Calculated properties

Crystal & System & Theory & Remark & Distance from N to its nearest bonded Ta neighbour [angstrom] & Maximum bond distance r_max(N–Ta) [angstrom] & r(N_surf–Mo_ads) [angstrom] \\
\hline
bare cubic TaN(100), distorted & surface N atom (bonded to 5 Ta, and to Mo of the adsorbate; 0.6 Å below the adsorbate-free surface's top heavy atom) beside intact adsorbed MoF6, coverage 0.65 per nm² & r2SCAN+rVV10 & the thin slab distorts; the surface is metastable, as it has a lower form; at best metastable, as a reacted form is lower & 2.19 & 2.31 & 2.19 \\